DFT results

formula & space group & system & theory & remark & electron work function [eV] \\
\hline
Mo6Nb2W & No. 12 & (100) surface, 12.1 Å thick & DFT (r2SCAN) & - & 3.9 \\
Pd2SSeTe2 & No. 4 & (100) surface, 12.2 Å thick & BEEF-vdW & - & 5.0 \\
MnNbRuTi & No. 99 & (110) surface, 6.4 Å thick & DFT (PBEsol) & - & 4.6 \\
CuPt2 & No. 194 & (0001) surface, 6.6 Å thick & r²SCAN+D3(BJ)-ATM & - & 5.9 \\
GdPtSi & - & (110) film, about 7 Å thick & DFT (PBEsol) & - & 3.9 \\
Sc3Si & No. 62 & (100) surface, 10.7 Å thick & DFT (PBEsol) & - & 3.6 \\
Au2Cu & No. 139 & (001) surface, 22.9 Å thick & TASK & - & 4.6 \\
FeMo2Ta3 & No. 123 & (110) surface, 8.9 Å thick & hybrid DFT (HSE06) & doubtful & 4.7 \\
La2Mg5Sc & No. 139 & (100) surface, 10.0 Å thick & DFT (PBEsol) & doubtful: the cells may differ in a second way, such as a distortion that only some of them made, so their differences needn't come from the stated change & 3.5 \\
IrPtRh2 & No. 166 & (11-20) surface, 12.2 Å thick & hybrid DFT (HSE06) & - & 4.7 \\
CN & No. 58 & (010) surface, 13.2 Å thick & BLYP+D3(BJ) & doubtful & 4.0 \\
L12 Mn3Sb & - & (111) surface, 8.7 Å thick & DFT (LDA) & - & 4.3 \\
Nb2TaW8 & No. 12 & (100) surface, 7.8 Å thick & r²SCAN+rVV10 & - & 4.0 \\
Bi4SY5 & No. 87 & (001) surface, 12.3 Å thick & r²SCAN+SOC & - & 3.5 \\
MgNi & No. 194 & (10-10) surface, 12.9 Å thick & DFT (PBEsol) & - & 4.0 \\
FeGa2Ni5 & No. 139 & (100) surface, 7.3 Å thick & DFT (PBEsol) & - & 4.8 \\
C2OZr6 & No. 58 & (010) surface, 8.5 Å thick & DFT (PBEsol) & - & 3.1 \\
CaIrRuSi2 & No. 119 & (100) surface, 8.2 Å thick & HSE12s & - & 4.3 \\
OPb2Ti6 & No. 164 & (10-10) surface, 20.6 Å thick & DFT (r2SCAN) & - & 4.1 \\
Al5Co4Pd & No. 123 & (101) surface, 8.3 Å thick & BEEF-vdW & - & 4.3 \\
Rh5Sn & No. 65 & (010) surface, 11.6 Å thick & hybrid DFT (HSE06) & - & 4.8 \\
Ge2Pt3Si2 & No. 12 & (001) surface, 10.0 Å thick & hybrid DFT (HSE06) & doubtful & 4.6 \\
Ba8Au2P & C2/m & (100) surface, 13.2 Å film & hybrid DFT (HSE06) & - & 2.4 \\
RuB2 & Pmmn & (100) surface, 5.7 Å film & WC & - & 5.1 \\
AlCaGaZn2 & No. 44 & (100) surface, 10.2 Å thick & DFT (r2SCAN) & - & 4.0 \\
Pt4Ta3 & No. 139 & (110) surface, 9.5 Å thick & DFT (PBEsol) & - & 4.9 \\
Al2CoHf & No. 63 & (001) surface, 13.2 Å thick & HISS & - & 4.0 \\
MnRh2Sb & No. 139 & (100) surface, 8.2 Å thick & hybrid DFT (HSE06) & - & 4.4 \\
Nb2NiS6 & No. 12 & ultrathin sheet, 2-layer & DFT (LDA) & - & 5.8 \\
Bi2CeLi3 & No. 164 & (10-10) surface, 12.1 Å thick & DFT (PBEsol) & - & 3.5 \\
Pd3S2 & R32 & (10-11) surface, 4.4 Å film & r²SCAN+SOC & - & 4.9 \\
GeSi3W2 & No. 11 & (010) surface, 9.1 Å thick & DFT (PBEsol) & - & 4.5 \\